We ran DFT-r2SCAN on tetragonal Mn2Si [P4/nmm] and found that its bulk modulus is 146 GPa. When trigonal Ni2V2O7 [P-3] is calculated with r2SCAN+rVV10, the density is 4.68 g/cm³, the energy above competing phases is 119 meV/atom and the cohesive energy is 5.60 eV/atom. When orthorhombic LaTaO4 is calculated with DFT-HSE06, the computed band gap is 5.1 eV. We ran r2SCAN+rVV10 on orthorhombic Gd3Ir [Pnma] and found that its volume is 27 Å³ per atom. When half-Heusler TiPtSn is calculated with DFT-HSE06, the computed band gap is 1.3 eV. When monoclinic In23RuAs7Te24Se [Cm] is calculated with r2SCAN+rVV10, the volume is 33 Å³ per atom. When trigonal Sc3V6C8 [P-31m] is calculated with DFT-r2SCAN, the shear modulus is 168 GPa and the Young's modulus is 396 GPa. When rhombohedral ScInAl2O6 [R3] is calculated with DFT-r2SCAN, the shear modulus is 108 GPa and the Young's modulus is 273 GPa.